First-principles data

At the TASK level, interstitial H near the interface of SiO2 on Si(110) (0.0 Å into the Si from interface 2, bonded to 1 O at charge +1, bonded to 1 Si at charge -1) (remark: one site in one model; a metastable level in HSE06; a charge may be bound only by the small cell; its depth differs with its charge; the same calculation in HSE06 missed its lab check) shows a (+1/0) charge transition level above the Si VBM of 0.64 eV.